Simulation summary

Calculations on an O atom (bonded to 1 In and 2 Ga; 3.75 Å from the defect) at an O vacancy (charge +2; the missing O was bonded to 1 In and 2 Ga; nearest metals In at 2.2 Å, Ga at 2.4 Å, Ga at 2.8 Å, Ga at 2.9 Å and Zn at 3.0 Å) in a-In–Ga–Zn–O with cation ratio In:Ga:Zn = 1:3:2 with DFT-r2SCAN (remark: not checked against measurements; a learned potential made the glass; without the cell's charged background, about 0.2 eV higher per unit of positive charge; with the core hole its sign may differ) yield an O 1s BE shift (initial state only) vs. mean O BE of the defect-free film of 0.26 eV and an O 1s binding energy shift in the initial-state approximation, relative to the same atom without the defect of 0.42 eV.